Calculated properties

Compound & Space group & Theory & Density of states within about 0.4 eV of the Fermi level [states/eV per atom] & Spin polarisation near the Fermi level [%] & Largest spin moment on one atom [μB] \\
\hline
Hg$_9$Co$_2$K & P6/mmm & GGA-PBE & 0.727 & -47.03 & 1.311 \\